HSE gives the (010) surface of In2F3 [C2/m] (4.3 Å film) an E_vac − E_CBM of 3.23 eV.